Simulation summary

r2SCAN+rVV10 gives a vacuum-separated ZrO₂ (100) slab containing 8 cation planes and constructed from the tetragonal structure (space group P42/nmc) ((a, b, c) = (3.6, 3.6, 5.2) Å for indexing, bare slab in a (2 × 1) simulation cell) (remark: not checked against measurements; it may have no barrier to the lower form; only metastable; the k-mesh can miss a band edge) an electron affinity from the bulk band edge for the surface with the higher vacuum level of 3.77 eV and a depth of the bulk conduction band minimum below vacuum on the lower-vacuum-level side of 2.43 eV.

r2SCAN+rVV10 predicts that a freestanding HfO₂ membrane with (201) faces and 8 cation layers, derived from the antipolar orthorhombic Pbca polymorph (top and bottom surfaces each with 6 H₂O added per 74 Å², Miller indices of the 10.0 × 5.2 × 5.0 Å cell) (remark: not checked against measurements; some molecules are loosely bound and turn easily; sensitive to the arrangement of H; the k-mesh can miss a band edge) has a mean electron affinity χ of the two faces, referenced to the bulk conduction band minimum of 1.90 eV.